When a neutral Na-on-Hf antisite in NaBiHf2O6 in C2/m (30-atom cell, from the pure elements) is calculated with DFT-r2SCAN (remark: doubtful), the defect formation energy is 7.7 eV.